Calculated properties

* Li6CaI8 (Fm-3m): r²SCAN shifted to the HSE06 gap+SOC n(0) 1.99, optical permittivity ε_opt 3.97, n(589 nm) 2.05, Abbe value 25, lowest photon energy with direct absorption coefficient α_dir ≥ 1 μm⁻¹ 4.95 eV, calculated absorption onset relative to the band gap 0.13 eV
* sodium lithium scandium sulfide (NaLi2Sc3S6) (No. 12): HSE06 calculated smallest direct band-gap energy Eg,dir 2.80 eV, calculated band-gap energy (incl. SOC) 2.58 eV
* Mn2P3O10 (P21/m): r²SCAN+U first-neighbor distance r(P–O) 1.49 Å, first-neighbor distance r(Mn–O) 1.96 Å
* C7H6Cl3NO3 (No. 19): r²SCAN+rVV10 first-neighbor distance r(C–H) 1.09 Å, first-neighbor distance r(C–O) 1.20 Å, first-neighbor distance r(C–N) 1.39 Å, minimum C–C interatomic distance 1.51 Å, first-neighbor distance r(C–Cl) 1.77 Å
* Zr6FeLaCsCl18 (No. 163): r²SCAN+rVV10 bulk modulus B0 21 GPa
* La8PSe4S3 (R-3m): r²SCAN+rVV10 volume-normalized absorption cross section of a small nanosphere in water (400–700 nm) 26 μm²/μm³, volume-normalized absorption cross section of a small nanosphere in water (700–1350 nm) 21 μm²/μm³
* tantalum chromium nitride (Ta3Cr3N) (No. 227): r²SCAN absolute local spin moment on Cr including SOC 0.72 μB, total spin magnetic moment with spin-orbit coupling 0.72 μB per formula unit
* Pd3B (Pnma): r²SCAN ρλ figure of merit along the worst transport axis 19.4 ×10⁻¹⁶ Ω m²